Computed values

[transition-state theory on PBEsol with r2SCAN+rVV10's prefactor] single Ru adatom on the Cu_0.75Pd_0.25 top layer of Cu(111) (remark: not checked against measurements; the added element's arrangement is assumed): per-path rate constant for hopping in the lowest-barrier direction at 25 °C = 1e+08 s⁻¹, per-path rate constant for hopping in the lowest-barrier direction at 100 °C = 7.2e+08 s⁻¹, per-path rate constant for hopping in the lowest-barrier direction at 250 °C = 6.5e+09 s⁻¹, per-path rate constant for hopping in the lowest-barrier direction at 400 °C = 2.2e+10 s⁻¹